Calculated properties

At the PBEsol level, cubic ZrO2 in Fm-3m shows a total energy with respect to the P21/c structure of 47.94 meV atom⁻¹.